Computed values

Crystal, Case, Theory, Remark, Result
a-InGaZnO (In:Ga:Zn = 10:1:1), "O atom (neighbours In at 2.12 Å (which has 5 O), Ga at 2.12 Å (5 O), In at 2.24 Å (5 O), In at 2.29 Å (6 O); 2.77 Å from the defect) at interstitial H (charge -1; as H on metal; nearest metals In at 1.8 Å, In at 2.6 Å, In at 2.9 Å, In at 3.0 Å and In at 3.1 Å)", r²SCAN ΔSCF, "not checked against measurements; a learned potential made the glass; the structure isn't a minimum in HSE06; usually not the lowest form at this charge; without the cell's charged background, about 0.2 eV higher per unit of positive charge", core-electron binding energy shift ΔCEBE of O 1s from the O mean in the defect-free film 0.25 eV
"monoclinic HfO2, space group P21/c, with Ce substituted on 12.5% of the cation sublattice", "on a (111) polar-phase template at 0% epitaxial strain, in its own energetically favored orientation, one Hf28Ce4O64 quasirandom configuration", HSE06 on r²SCAN+rVV10 geometries, not checked against measurements; the monoclinic phase is strongly distorted, film energy relative to the polar orthorhombic phase (Pca2_1) film 14.1 meV per formula unit
polar orthorhombic (Pca21) Hf0.5Zr0.5O2 with Zn on 6.25% of the cation sites and W on 6.25% of the cation sites, "zero stress, one Hf14Zr14Zn2W2O64 SQS supercell, coherent switching path through the t-phase", HSE06 on r²SCAN+rVV10 geometries, not checked against measurements, energy barrier for polarization reversal 31.6 meV per formula unit
amorphous In-Ga-Zn oxide (In:Ga:Zn = 2:3:1), "O atom (bonded to 2 In and 2 Zn; 3.16 Å from the defect) at an O vacancy (charge +2; the missing O was bonded to 2 Ga and 1 Zn; nearest metals Ga at 1.7 Å, Ga at 2.3 Å, Zn at 2.5 Å, Ga at 3.4 Å and Zn at 3.7 Å)", HSE06 on r²SCAN geometries, such values missed their lab check; a learned potential made the glass; includes a lasting rearrangement of the glass, NQCC C_Q for ¹⁷O 2.60 MHz